When monoclinic ordered Zr₀.₂₅Ti₀.₇₅Si (space group No. 8) (-2% uniaxial strain along [100]) is calculated with SG4, the V/N is 15.1 Å³/atom. We ran MEAM (force field) on tetragonal MnFe₂Ni (space group No. 139) and found that its V/N is 11.8 Å³/atom. We ran r2SCAN+D3(BJ) on TiPt2S2Se4 (space group C2/m) (on the lattice of HfPt2S2Se4) (remark: without LO-TO splitting) and found that its highest-frequency Γ mode without LO–TO splitting is 304 1/cm. When orthorhombic Ir₃Ga (space group No. 65) is calculated with r2SCAN+SOC, the V/N is 14.2 Å³/atom. We ran HSEsol on orthorhombic Cr₂PdNi₃P₃ (space group No. 38) and found that its mean density of states in a window of roughly ±0.4 eV centred on E_F is 0.241 states/eV per atom, its degree of spin polarisation around E_F is -34.68 %, its highest spin moment of any atom is 3.088 μB and its mixing enthalpy with respect to P6̄2m PdNiP and P6̄2m CrNiP is 15.39 meV/atom. We ran r²SCAN on tetragonal NaBiF₄ (space group No. 141) and found that its orientationally averaged electronic relative permittivity ε_r,∞ is 2.683, its static refractive index n(0) averaged over directions is 1.638 and its double refraction (n_e − n_o) is 0.073. We ran PBEsol on orthorhombic BeHg₂O₃ (space group No. 44) (remark: without LO-TO splitting) and found that its highest-frequency Γ mode without LO–TO splitting is 721 1/cm. When cubic BeZn₃S₄ (space group No. 215) is calculated with r²SCAN, the harmonic mean of the directional hole effective masses is 0.478 m₀.